At the a search for surface states (r2SCAN) level, Y2Se3 (space group Ia-3) shows a calculated portion of the bandgap spanned by surface states of 0.12 eV, a calculated extent of occupied surface states into the band gap of 0.12 eV and a calculated in-gap extent of unoccupied surface states below the bulk CBM of 0.00 eV.